Computed values

PBEsol ΔSCF on r²SCAN+rVV10 geometries predicts that a C atom (in a molecule with no bond to the surface; bonded to 3 H and C; one of 2 alike) of intact adsorbed Hf(MeCp)2Me(OMe) on amorphous SiO2 with 4.1 Si-CH3 per nm² (coverage 0.69 per nm²) (remark: not checked against measurements; one small patch, and a learned potential made the glass) has a core-level C 1s binding-energy shift (relative to C bonded to 3 H and C in gaseous Hf(MeCp)2Me(OMe)) of -0.95 eV.